First-principles data

ordered Hf0.5Ti0.5S2 (Pmn2_1); DFT-PBEsol; formation energy -1.3 eV per atom
In3BN2As2 (Cm); hybrid DFT (HSE06); formation energy 0.1 eV per atom
WMoRhPt (Pmmm); GAM; formation energy -0.1 eV per atom
Na2TeBr4I2 (C2/m); optB86b-vdW (remark: doubtful: it includes the strain energy of another functional's geometry); formation energy -1.1 eV per atom
SrPbHf2O6 (Imm2); DFT (LDA) (remark: doubtful: it includes the strain energy of another functional's geometry); formation energy -3.3 eV per atom
Ba2CdBi2 (Cmc2_1); AM05 (remark: doubtful: it includes the strain energy of another functional's geometry); formation energy -0.8 eV per atom
Rb2NaBaF6 (Fm-3m); vdW-DF-cx; formation energy -2.9 eV per atom
AgAuSn4 (P4/mmm); rVV10; formation energy 0.0 eV per atom
Ba3CaZn4Ge4 (C2/m); hybrid DFT (HSE06); formation energy -0.5 eV per atom
NbAl (P21/m); r2SCAN+rVV10+SOC; formation energy -0.3 eV per atom
LaLu3Se4F4 (Imm2); hybrid DFT (HSE06); formation energy -3.0 eV per atom
ordered Ti0.5Zr1.5Ga (Fmm2); SCAN (remark: doubtful: it includes the strain energy of another functional's geometry); formation energy -0.5 eV per atom
ordered LiBa0.5Ca0.5Sb (P-3m1); DFT-PBEsol; formation energy -1.0 eV per atom
CrMn2Ni (P4/mmm); DFT (r2SCAN) (remark: doubtful); formation energy -0.2 eV per atom
Hf3Ir6Zn2Ga (Immm); DFT (LDA) (remark: doubtful: it includes the strain energy of another functional's geometry); formation energy -0.8 eV per atom
Ga4BAs5 (R3m); hybrid DFT (HSE06) (remark: doubtful: it includes the strain energy of another functional's geometry); formation energy -0.3 eV per atom